Simulation summary

| formula | symmetry | system | theory | remark | result | experiment |
|---|---|---|---|---|---|---|
| (001) Mo surface | - | 7.9 Å film | PET-MAD-S 1.6 (machine-learned potential) | - | surface energy 3.42 J/m² | Mo (bcc, Im-3m): mean surface energy 2.2 J/m² |
| ZnSiN2 | R3m | neutral N interstitial, 28-atom cell | DFT-PBEsol | doubtful: the moment doesn't fit the electron count, so bands are partly filled on this k-mesh | net spin moment of the cell 0.509 μB; largest spin moment on one atom 0.052 μB | - |
| Fe3Mn2 | - | (001) thin film, about 13 Å thick ({310} on the underlying cubic axes), with Pd for the outermost Mn | DFT-PBEsol | - | density of states within about 0.2 eV of the Fermi level 1.164 states/eV per atom; spin polarisation near the Fermi level 26.05 %; largest spin moment on one atom 2.776 μB | - |
| MgO | Fm-3m | (110) surface, 13.4 Å film | revPBE | doubtful: it includes the strain energy of another functional's geometry | surface energy 2.00 J/m² | MgO (Fm-3m): mean surface energy 1 J/m² (298 K, in vacuum) |
| TlRbTe | Pnma | - | HSE06@PBE | - | computed smallest direct gap 1.897 eV | - |
| NbPS | Immm | neutral point defect P_i, 30-atom cell, from the pure elements | AM05 | doubtful: it includes the strain energy of another functional's geometry | formation energy 2.91 eV | - |
| GeSb2Se4 | - | point defect Bi_Sb (site 2 of 2) in a sheet, 1 in 8 | DFT (r2SCAN) | doubtful | electron affinity 5.58 eV | - |
| Cu2Co | - | (0001) thin film, about 13 Å thick ({111} on the underlying cubic axes), with Au for the outermost Cu | DFT (LDA) | - | work function 4.97 eV | - |
| (11-20) AlGa2Sb3 surface | P3m1 | 8.8 Å film | PW91 | doubtful: it includes the strain energy of another functional's geometry | surface energy 0.50 J/m² | - |
| BaSrAg4O4 | I-4m2 | - | DFT-PBE | doubtful: it includes the strain energy of another functional's geometry | formation energy -1.11 eV per atom | - |
| half-Heusler ScNiSb | F-43m | (110) surface, 4.3 Å film | DFT-PBEsol | - | electron affinity 3.49 eV | - |
| Ba3Ti2NbO9 | P-3m1 | - | DFT-PBEsol | doubtful: it includes the strain energy of another functional's geometry | formation energy -3.15 eV per atom | - |